a-InGaZnO4 (cooling rate 270 K/ps), O atom (bonded to 1 In and 3 Zn; 2.96 Å from the defect) at an O vacancy (charge 0; the missing O was bonded to 1 In, 1 Ga and 2 Zn; nearest metals Zn at 1.8 Å, Ga at 1.9 Å, In at 2.0 Å, Zn at 2.5 Å and Zn at 3.7 Å) by HSE06 on r2SCAN geometries (remark: such values missed their lab check; a learned potential made the glass; the sign means little, as η is near 1) → ¹⁷O QCC (C_Q) -1.30 MHz